Simulation summary

With PBEsol+DMFT, we obtain for CoPdCu in Imm2 a largest lasting magnetic moment of any d shell in the paramagnetic regime of 1.722 Bohr magnetons and a largest instantaneous d-shell moment m_inst of 1.895 Bohr magnetons.

With r2SCAN, we obtain for Cu2IrSc4Zn in R-3m, No. 166 a cell parameter a of 4.600 Å, a unit-cell edge length c of 22.59 Å, a calculated density of 6.795 g/cm³ and an avg. NN distance r_NN of 2.776 Å.

With r²SCAN+D3(BJ), we obtain for C12H24MnN6O2S4 in P21/c, No. 14 (P = 4 GPa) a calculated density of 1.819 g/cm³, an avg. NN distance r_NN of 1.167 Å, a smallest first-neighbour distance of sulfur of 1.602 Å, a longest center-to-vertex distance in the S coordination polyhedron of 1.628 Å and a volume change of -15.73 %.

Calculations on AgMn2SbTe4 in I-42m, No. 121 with SevenNet-l3i5 (machine-learned potential) (remark: not the ground state) yield a lowest zone-centre optic mode frequency (negative when imaginary) of 31.90 cm^-1.

Calculations on CoNiSb4V2 in P312, No. 149 with r2SCAN yield a computed E_gap of 0.0 eV.

Calculations on Ag4Sr in I4/mmm, No. 139 (-1.6% equibiaxial strain in (100)) with AM05 yield a DOS near E_F (about ±0.2 eV) of 0.340 states/eV per atom, an energy relative to the unstrained structure of 1.112 meV/atom and a mean in-plane stress (negative in compression) of -0.684 GPa.

With HSE06, we obtain for Al4As3In2P3 in P3m1, No. 156 (+1.5% equibiaxial strain in (0001)) a computed E_gap of 1.6 eV.

Calculations on Ag3Cu3La2Sr in P-62m, No. 189 with PBEsol yield an atomic volume of 22 A^3/atom.

With BEEF-vdW, we obtain for Bi2CaSn2 in R-3m, No. 166 a DOS near E_F (about ±0.2 eV) of 0.089 states/eV per atom.

Calculations on ordered Cs0.5Rb0.5Br0.5I0.5 in P4/mmm, No. 123 (uniaxial [100] strain of -3%) with GW (G₀W₀@PBE) yield a computed lowest direct bandgap of 5.963 eV.

With PET-OMat-S (machine-learned potential), we obtain for AlGaS2Se in Cm, No. 8 a lowest zone-centre optic mode frequency (negative when imaginary) of 57.31 cm^-1.

Calculations on ordered InGa0.5Al0.5O3 in Cm, No. 8 (-0.5% equibiaxial strain in (010)) with mBJ (remark: doubtful) yield a directionally averaged hole effective mass (harmonic mean) of 2.391 m_0.